First-principles data

## β-tin-type InSb (I-4m2), (100) surface, 8.7 Å film
GGA-PBEsol results
mean NN distance: 2.981 Å
separation of the film's two opposite outermost atomic planes: 5.967 Å
shortest interatomic contact: 2.953 Å

## ordered Sn₀.₅Ge₀.₅Se₀.₇₅S₀.₂₅, nanosheet
rev-vdW-DF2 results
mean NN distance: 2.592 Å
separation of the outermost nuclei along the surface normal: 8.299 Å
unit cell dimension a: 4.015 Å
b lattice parameter: 4.393 Å
mean nearest-neighbour (NN) distance of selenium for a coordination number of 3: 2.698 Å
mean nearest-neighbour (NN) distance of sulfur for a coordination number of 3: 2.606 Å

## (11-20) Al2 N1 P1 surface (R3m, rhombohedral), 6.9 Å thick film
GGA-PBEsol results
mean NN distance: 1.972 Å
separation of the film's two opposite outermost atomic planes: 6.326 Å
shortest interatomic contact: 1.821 Å

## ruthenium germanide RuGe (Pm-3m, cubic), (110) slab, 8.6 Å thick film
GGA-PBE results
mean NN distance: 2.577 Å
separation of the film's two opposite outermost atomic planes: 6.581 Å
shortest interatomic contact: 2.533 Å

## ordered Sn₀.₅Ge₀.₂₅Si₀.₂₅, (010)-oriented film, thickness ≈ 8 Å, indices referred to the ordered cell, As substituted for the outermost Ge
GGA-PBEsol results
mean NN distance: 2.590 Å
separation of the outermost nuclei along the surface normal: 5.996 Å
substituent–host NN distance in the slab: 2.396 Å

## (111) intermetallic CuAl₃ surface (Pm-3m, cubic), 11.4 Å thick film
GGA-PBE results
mean NN distance: 2.692 Å
separation of the film's two opposite outermost atomic planes: 9.002 Å
shortest interatomic contact: 2.657 Å

## rhodium silicide RhSi, (010)-oriented film, approximately 9 Å thick, with Ir on the outermost Rh sites
GGA-PBE results
mean NN distance: 2.384 Å
separation of the outermost nuclei along the surface normal: 7.628 Å
substituent–host NN distance in the slab: 2.341 Å

## (100) As1 B1 In1 P1 surface (Pmn2₁, orthorhombic), 3.7 Å thick film
GGA-PBEsol results
mean NN distance: 2.070 Å
separation of the film's two opposite outermost atomic planes: 2.361 Å
shortest interatomic contact: 1.894 Å

## (110) As1 Pd1 Se1 surface (P2₁3, cubic), 8.6 Å thick film
r²SCAN results
mean NN distance: 2.413 Å
separation of the film's two opposite outermost atomic planes: 8.515 Å
shortest interatomic contact: 2.336 Å

## lead tin selenide PbSn₄Se₅ (I4/mmm, tetragonal), (100) slab, 6.5 Å thick film
GGA-PBE results
mean NN distance: 2.856 Å
separation of the film's two opposite outermost atomic planes: 4.213 Å
shortest interatomic contact: 2.699 Å

## (100) alpha-Pt₂Si surface, 6.0 Å thick film
GGA-PBE results
mean NN distance: 2.439 Å
separation of the film's two opposite outermost atomic planes: 3.932 Å
shortest interatomic contact: 2.429 Å

## magnesium scandium gallium oxide MgScGaO₄ (R3m, rhombohedral), (11-20) slab, 6.6 Å thick film
r²SCAN results
mean NN distance: 1.927 Å
separation of the film's two opposite outermost atomic planes: 5.258 Å
shortest interatomic contact: 1.851 Å

## (010) intermetallic YZrPt₂ surface (Amm2, orthorhombic), 3.5 Å thick film
GGA-PBEsol results
mean NN distance: 2.640 Å
separation of the film's two opposite outermost atomic planes: 2.484 Å
shortest interatomic contact: 2.614 Å

## SnS2 (Fd-3m), (001) surface, 5.2 Å film
r²SCAN results
mean NN distance: 2.474 Å
separation of the film's two opposite outermost atomic planes: 2.963 Å
shortest interatomic contact: 2.458 Å

## magnesium tin nitride MgSnN₂ (P3m1, trigonal), (11-20) slab, 5.2 Å thick film
GGA-PBE results
mean NN distance: 2.021 Å
separation of the film's two opposite outermost atomic planes: 3.499 Å
shortest interatomic contact: 1.967 Å

## (100) ferroelectric orthorhombic HfO₂ surface, 7.8 Å thick film
GGA-PBEsol results
mean NN distance: 1.994 Å
separation of the film's two opposite outermost atomic planes: 7.296 Å
shortest interatomic contact: 1.963 Å